## TiTaRhAu (P4mm)
r2SCAN results
mean interband ε2 from 800 to 2500 nm: 40

## Y₆PtTe₃S₂ (C2/m)
r²SCAN+rVV10 results
mean interband ε2 from 800 to 2500 nm: 21

## VMn₂Rh (P4/mmm)
r2SCAN results
mean interband ε2 from 800 to 2500 nm: 23

## Pt₂AgB₂ (I4/mmm)
r2SCAN results
mean interband ε2 from 800 to 2500 nm: 6.8